According to SevenNet-0 (machine-learned potential), a sheet of Mo3S4Se2 (-0.5% biaxial strain in its plane) has an E_strained − E_unstrained of 0.734 meV per atom and an average in-plane stress (tensile positive) of -0.788 N/m.

According to PBE+D3(BJ), rhombohedral Hf2ZrS6 [R-3] (+2% equibiaxial strain in (0001)) has an E_strained − E_unstrained of 8.373 meV per atom and a half-trace of the in-plane stress tensor (compression negative) of 3.099 GPa.